DFT results

compound & space group & case & functional & remark & result \\
\hline
amorphous InGaZnO4 of low density (4.75 g/cm³) & - & O atom (bonded to 1 In, 2 Ga and 1 Zn; 2.92 Å from the defect) at an O vacancy holding one H (charge +1; as H on metal; the missing O was bonded to 2 In and 1 Zn; nearest metals In at 2.1 Å, Zn at 2.5 Å, In at 2.6 Å, Zn at 2.9 Å and Zn at 3.7 Å) & LAK on r²SCAN geometries & such values missed their lab check; a learned potential made the glass & ¹⁷O quadrupolar coupling constant C_Q 4.20 MHz \\
dehydrated amorphous SiO$_2$ with strained, exposed Si sites and 1.4 free OH/nm² & - & C atom (bonded to 3 H and C; one of 3 alike) of intact adsorbed tBuCOOH, surface coverage 0.69 nm⁻² & HSE06 ΔSCF on r²SCAN+rVV10 geometries & its lab check passed, but had no case like this; one small patch, and a learned potential made the glass; the surface is metastable, as it has a lower form; at best metastable, as a reacted form is lower & C 1s core-electron binding energy (CEBE) from the adsorbate-free substrate's vacuum level on a scale anchored to one measured line 291.25 eV \\
monoclinic HfO$_2$ & P2$_1$/c, #14 & Hf-site Ru (RuHf), charge 0, spin 1, about C1 symmetry, nucleus: O with 1 Ru at 1.98 Å and 2 Hf at 2.12 to 2.17 Å, 1.98 Å from the atom with the most spin & hybrid DFT (HSE06) & - & principal component of A(¹⁷O) with the smallest absolute value 2.84 MHz; ¹⁷O principal hyperfine coupling constant (middle by magnitude) 7.49 MHz; largest-magnitude principal value of the ¹⁷O hyperfine tensor -18.4 MHz; core-polarization contribution to the ¹⁷O isotropic hyperfine coupling constant 5.94 MHz \\